Calculated properties

When the band of the bend of CH bonded to two C and Ru (the 2nd highest in wavenumber of 5 such; one mode per cell) at the reacting site before the step O-Ru(C5H5)* + H2O → O-Ru(OH)* + CpH (earlier: RuCp2 binds at O-H and loses Cp as CpH) on α-cristobalite SiO2(101) with a single-silanol density of 4.9 nm⁻² (1.6 nm² surface cell) is calculated with rev-vdW-DF2 (remark: such values missed their lab check in r2SCAN+rVV10), the harmonic frequency ω is 1223 1/cm.